Ca2VO4 [Pbam], (010) facet, 4.6 Å thick by PBEsol => magnetic moment 0.14 μB per atom
BaCaScTaO6 [F-43m] by r2SCAN => me* 0.58 m_0